* HfN [Fm-3m], randomly placed Cu atoms on Hf sites, 12.0 per 100 lattice sites, or 24% of the Hf sites: r2SCAN on PBEsol geometries (remark: the lattice partly rebuilt itself on relaxing; not fully relaxed) approximate relative contribution of hafnium to the PDOS at E_F 72 %, approximate relative contribution of nitrogen to the PDOS at E_F 18 %, approximate relative contribution of copper to the PDOS at E_F 10 %
* Al3Sc [Pm-3m], randomly placed Ni atoms on Al sites, 12.0 per 100 lattice sites, or 16% of the Al sites: r2SCAN on PBEsol geometries approximate relative contribution of scandium to the PDOS at E_F 45 %, approximate relative contribution of aluminum to the PDOS at E_F 16 %, approximate relative contribution of nickel to the PDOS at E_F 39 %
* copper dialuminide (CuAl2) [I4/mcm], random distribution of Mo on the Al sublattice, defect-to-lattice-site ratio 11.9:100, corresponding to 18% of the aluminum positions: r2SCAN on PBEsol geometries (remark: a cell changed shape, which a film might not allow) approximate relative contribution of copper to the PDOS at E_F 31 %, approximate relative contribution of aluminum to the PDOS at E_F 16 %, approximate relative contribution of molybdenum to the PDOS at E_F 54 %
* CoSi2 [Fm-3m], randomly placed interstitial C atoms, 5.8 per 100 lattice sites, begun on the site that a DFT search chose: r2SCAN on PBEsol geometries (remark: the interstitials may not be on their most stable site) approximate relative contribution of cobalt to the PDOS at E_F 75 %, approximate relative contribution of silicon to the PDOS at E_F 21 %, approximate relative contribution of carbon to the PDOS at E_F 4 %